r2SCAN meta-GGA predicts that FeCo₃Pt₂Ni₆ (Immm) has a volume of 11.6 Å³ per atom.